| crystal | symmetry | system | functional | remark | result |
|---|---|---|---|---|---|
| WH | P63/mmc | holes | r2SCAN + spin-orbit coupling | The undoped crystal's own electrons and holes change the coefficient by 10 μV/K or more up to 10²¹ per cm³ at 300 K, up to 10²¹ at 600 K and up to 10²¹ at 900 K, and the second set's often at heavier doping and lower temperature too. Those values hang on the overlap, and on giving electrons and holes the same relaxation time. r2SCAN can close a real gap | 300 K Seebeck coefficient when doped to 1e+18 carriers per cubic centimeter 0 μV/K; 300 K Seebeck coefficient when doped to 1e+19 carriers per cubic centimeter 0 μV/K; 300 K Seebeck coefficient when doped to 1e+20 carriers per cubic centimeter 1 μV/K; 300 K Seebeck coefficient when doped to 1e+21 carriers per cubic centimeter 3 μV/K |
| Bi2In2Te5 | P-3m1, trigonal | - | r2SCAN+rVV10 | - | Fermi-level density of states g(E_F) in the presence of SOC 0.44 per eV per atom |
| Mg2CrV3O8 | R-3, rhombohedral | temp. 600 K | r2SCAN+U | - | κ_L,a 14 W m-1 K-1; lattice thermal conductivity along the b axis 14 W m-1 K-1; κ_lat (c axis) 15 W m-1 K-1 |
| Tb4MgIr | F-43m, cubic | - | DFT (r2SCAN) | - | ρ(300 K) 240.0 μΩ·cm |
| CdZnSeS | R3m, rhombohedral | - | r2SCAN + spin-orbit coupling | The undoped crystal's own electrons and holes change the coefficient by 10 μV/K or more up to 10¹⁸ per cm³ at 900 K, and the second set's often at heavier doping and lower temperature too. Those values hang on the gap, and on giving electrons and holes the same relaxation time. r2SCAN usually makes a gap too narrow. HSE06 gives these bands a gap of 1.49 eV | S_undoped(600 K) -572 μV/K; S_undoped(900 K) -402 μV/K |
| Lu4Zr3O12 | P1, triclinic | - | DFT (r2SCAN) | - | thermal-expansion term (dE_g/dT)_TE at 300 K 0.02 meV/K; thermal-expansion term of the zero-point band-gap renormalisation 6 meV; ΔE_g(300 K) from thermal expansion (incl. zero-point) 12 meV |
| NASICON-type TlTi2(PO4)3 | - | - | DFT (r2SCAN) | - | Tl root mean square displacement (1D RMSD) at 0 K 0.047 Å; Ti root mean square displacement (1D RMSD) at 0 K 0.038 Å; P root mean square displacement (1D RMSD) at 0 K 0.039 Å; O root mean square displacement (1D RMSD) at 0 K 0.061 Å |
| CaBi2SnO6 | R3, rhombohedral | electron carriers | r2SCAN + spin-orbit coupling | - | 900 K Seebeck coefficient when doped to 1e+18 carriers per cubic centimeter -736 μV/K; 900 K Seebeck coefficient when doped to 1e+19 carriers per cubic centimeter -538 μV/K; 900 K Seebeck coefficient when doped to 1e+20 carriers per cubic centimeter -340 μV/K; 900 K Seebeck coefficient when doped to 1e+21 carriers per cubic centimeter -149 μV/K |
| LaInPO | R-3m, rhombohedral | - | r2SCAN + spin-orbit coupling | - | undoped electrical conductivity over relaxation time along the a axis at 900 K 9.9e-05 ×10¹⁸ per Ω m s; c-axis electrical conductivity per relaxation time σ/τ of the undoped material at 900 K 7e-05 ×10¹⁸ per Ω m s |
| CuAlZrS4 | Imma, orthorhombic | - | HSE06 + spin-orbit coupling | - | equilibrium electron-hole pair density of the undoped crystal at 600 K 9.1e+15 per cm³; equilibrium electron-hole pair density of the undoped crystal at 900 K 3.3e+17 per cm³ |
| Nb4Co5Bi5 | I-4, tetragonal | temp. 600 K | DFT (r2SCAN) | - | percentage ratio of third-order to harmonic forces under classical thermal sampling 17; 100 × τ_4ph⁻¹/τ_total⁻¹ for heat-carrying modes 5; coherence contribution to lattice thermal conductivity in percent 6 |
| HfSnS4 | P2/m | - | r2SCAN+rVV10 | - | Hf phonon band center 97 cm⁻¹; Sn phonon band center 129 cm⁻¹; S phonon band center 249 cm⁻¹ |